Simulation summary

With vdW-DF2, we obtain for rhombohedral Hf2BiN in R3m an average volume per atom of 19.2 Å3/atom. With HSE06, we obtain for monoclinic NbPdNi2Si4 in Pm a calculated Eg of 0.00 eV. Calculations on WInO4 in Cmmm (-2% uniaxial strain along [010]) with HSE06 (remark: doubtful: the k-mesh, or the interpolation on it, may be too coarse) yield a near-Fermi-level density of states (DOS, window half-width ≈ 0.2 eV) of 0.064 states/eV per atom. With PBEsol, we obtain for tetragonal Au5AgSb in P4/mmm (-1.5% biaxial strain in the (100) plane) a near-Fermi-level density of states (DOS, window half-width ≈ 0.2 eV) of 0.407 states/eV per atom, a total energy per atom referenced to zero strain of 2.386 meV per atom and an avg. in-plane stress (+ = tension) of -1.149 GPa. With GW (G₀W₀@PBE), we obtain for rhombohedral LaYScAlO6 in R3 (-1.5% uniaxial strain along [11-20]) a calculated minimum direct band gap of 6.512 eV. With PBEsol, we obtain for orthorhombic SrSn3Ti4O12 in Amm2 (-0.5% uniaxial strain along [010]) (remark: doubtful) a directional harmonic mean hole mass ⟨1/mh*⟩⁻¹ of 0.751 m_e. With PBEsol, we obtain for Pd6Au5In in P2/m (on the lattice of Pd6Au5Ag) a Debye temperature from elastic wave velocities of 230.3 K. Calculations on orthorhombic TiPtO4 in Immm with r2SCAN (remark: doubtful: it includes the strain energy of another functional's geometry) yield a formation energy from the elements of -1.98 eV/atom. With r2SCAN+rVV10, we obtain for trigonal Zr2HfS2Se4 in P3m1 (+0.75% biaxial strain in the (0001) plane) a perpendicular strain ε⊥ along the (0001) normal of -0.378 %. With r2SCAN, we obtain for Cd3ZnTe2Se2 in Pm (P1 order with 58% unlike pairs) (remark: doubtful: it includes the strain energy of another functional's geometry) a formation energy from the elements of -0.65 eV/atom. With LDA, we obtain for Ba4Pt in Pm-3m a polycrystalline Poisson's ratio ν (Hill average) of 0.344, an isotropic aggregate VP of 2.777 km s⁻¹, a transverse acoustic velocity vT in polycrystalline form of 1.355 km s⁻¹ and a Debye temperature from elastic wave velocities of 127.8 K. Calculations on orthorhombic TiCu2 in Cmcm (-0.75% uniaxial strain along [001]) with r2SCAN yield a unit cell dimension a of 7.929 Å, a unit cell dimension b of 4.532 Å, a length of lattice vector c of 4.344 Å, a volumetric mass density of 7.444 g cm⁻³, a mean distance to the closest neighbouring atom of 2.555 Å and a smallest first-neighbour distance of titanium of 2.565 Å. Calculations on cubic Ag6Bi2SC4O16 in Fd-3 with PBEsol yield an average volume per atom of 13.7 Å3/atom. Calculations on tetragonal Sn3Ge3Se5Te in P4mm (+1.6% biaxial strain in the (001) plane) with r2SCANh yield a calculated minimum direct band gap of 0.806 eV. With SOGGA, we obtain for tetragonal ScTiAg4 in P4/mmm a net magnetic moment μ of 0.09 μB per atom. Calculations on rhombohedral PbSiC3 in R3m (on the lattice of GeSiC3) with rMS-RPBEl yield a near-Fermi-level density of states (DOS, window half-width ≈ 0.2 eV) of 0.162 states/eV per atom.